Computed values

| Formula | System | Functional | Remark | Decadic logarithm of the maximum rate coefficient in s⁻¹ at 300 °C in 100 Pa of N$_2$ |
|---|---|---|---|---|
| gas-phase reaction CH3NHCCH → CH3NCCH + H | - | a collision-limit estimate on ωB97M-V//PBE0-D3(BJ) with Lindemann falloff | not checked against measurements | -15.1 |
| gas-phase reaction RuH2(PF3)4 → Ru(PF3)4 + H2 | - | a collision-limit estimate on PBE0-D3(BJ) with Lindemann falloff | not checked against measurements | 2.2 |
| gas-phase reaction Al(dmap)(CH3)2 → Al(CH3NCH2CH(CH3)O)(CH3)2 + CH3 | dmap: 1-dimethylamino-2-propoxide | a collision-limit estimate on r²SCAN-D4//PBE0-D3(BJ) with Lindemann falloff | not checked against measurements | -5.7 |
| gas-phase reaction MoOI2 → MoI2 + O | - | a collision-limit estimate on r²SCAN-D4//PBE0-D3(BJ) with Lindemann falloff | not checked against measurements | -44.5 |
| the gas-phase reaction NbF3 → NbF2 + F | - | a collision-limit estimate on r²SCAN-D4//PBE0-D3(BJ) with Lindemann falloff | not checked against measurements; a ground state's spin is unsure | -36.5 |
| the gas-phase reaction Al(N(CH3)2)2(Me-amd) → Al(N(CH3)2)(Me-amd) + N(CH3)2 | Me-amd: N,N'-dimethylacetamidinate | a collision-limit estimate on ωB97M-V//PBE0-D3(BJ) with Lindemann falloff | not checked against measurements | -16.6 |
| gas-phase reaction CHF3 → CF3 + H | - | a collision-limit estimate on PBE0-D3(BJ) with Lindemann falloff | not checked against measurements | -24.1 |
| gas-phase reaction SiBr3CH3 → SiBr2CH3 + Br | - | a collision-limit estimate on ωB97M-V//PBE0-D3(BJ) with Lindemann falloff | not checked against measurements | -17.3 |
| gas-phase reaction MoOF3 → MoOF2 + F | - | a collision-limit estimate on ωB97M(2)//PBE0-D3(BJ) with Lindemann falloff | not checked against measurements | -24.8 |
| gas-phase reaction CH3C(CH2)CCH → CH2C(CH2)CCH + H | - | a collision-limit estimate on PBE0-D3(BJ) with Lindemann falloff | not checked against measurements | -16.2 |
| gas-phase reaction Al(CH3CH(CH2)CH3)Cl2 → Al(CH3CH(CH2)CH3)Cl + Cl | - | a collision-limit estimate on PBE0-D3(BJ) with Lindemann falloff | not checked against measurements | -27.3 |
| the gas-phase reaction H2O2 → 2 OH | - | a collision-limit estimate on CCSD(T)//PBE0-D3(BJ) with Lindemann falloff | not checked against measurements | -7.8 |